Computed values

At the r²SCAN+rVV10 level, RbIn2TaCl8 (P2/m, no. 10) shows a Cl 3p electron count per atom (filled states) of 5.4 and an occupied Cl 3p band center relative to the valence band maximum of -3.46 eV.
At the r²SCAN+U level, TlIn2NpI6 (R3, no. 146) shows a distance to the convex hull of 31 meV/atom and a D_calc of 4.95 g/cm^3.
According to r2SCAN, Ca2RuIrGe2 (Ibam) has a Ru 4d electron count per atom (filled states) of 7.7, a Ru 4d-band center vs. EF (occupied states) of -2.36 eV, an Ir 5d electron count per atom (filled states) of 8.2, an Ir 5d-band center vs. EF (occupied states) of -3.13 eV, a Ge 4s electron count per atom (filled states) of 1.5 and a Ge 4s-band center vs. EF (occupied states) of -9.25 eV.
At the r2SCAN level, ScMgIr2 (Fm-3m) shows a density of states at the Fermi energy including spin-orbit interaction of 0.41 per eV per atom and a cohesive energy including spin-orbit coupling of 5.36 eV/atom.
According to r2SCAN, Mg6AuAl2 (P-62m) has a L* value of 92, an a* of 0.00, a b* of -1 and a C* (CIELAB color) of 1.
According to r2SCAN, Sc5ZrRu6 (Immm, no. 71) has an unscreened Drude ħω_p of 6.09 eV, a smallest principal Drude plasma energy ħω_p of 5.69 eV, a lowest plasmon energy of 11.32 eV, a solar absorptance αs (opaque) of 41 %, a T_vis of a 10 nm film of 30 % and a spectral extent of optical hyperbolicity of 0.00 eV.
According to r2SCAN, YAm2O6 (Immm, no. 71) has an unscreened Drude ħω_p of 1.74 eV, a smallest principal Drude plasma energy ħω_p of 1.59 eV, a lowest plasmon energy of 14.68 eV, a solar absorptance αs (opaque) of 73 %, a T_vis of a 10 nm film of 80 % and a spectral extent of optical hyperbolicity of 0.00 eV.
According to r2SCAN, V3CoRu2 (P4/mmm, no. 123) has an unscreened Drude ħω_p of 3.66 eV, a smallest principal Drude plasma energy ħω_p of 2.82 eV, a lowest plasmon energy of 11.12 eV, a solar absorptance αs (opaque) of 39 %, a T_vis of a 10 nm film of 8 % and a spectral extent of optical hyperbolicity of 0.00 eV.